First-principles data

When Mn_Ga-Sc_Ga in gallium nitride (charge -1, spin 5/2, about Cs symmetry, nucleus: Ga with 4 N at 1.90 to 1.96 Å, 3.18 Å from the atom with the most spin, mean of 2 alike) is calculated with r²SCAN on HSE06 geometries, the CQ(⁶⁹Ga) is -12.4 MHz and the N↑ − N↓ in the atom's Voronoi cell is 0.011 electrons.